DFT results

According to DFT-r2SCAN, Ag8 Al6 F32 In1 Mo1 (space group No. 2) has a volume of 12 Å³ per atom.
At the DFT-r2SCAN level, Ag1 Au2 Cu1 (space group No. 123) shows a volume of 16 Å³ per atom.
At the DFT-r2SCAN level, LiLuO2 (space group I41/amd) shows a volume of 12 Å³ per atom.
At the DFT-r2SCAN level, In2 N4 Si1 Zn1 (space group No. 31) shows a volume of 13 Å³ per atom.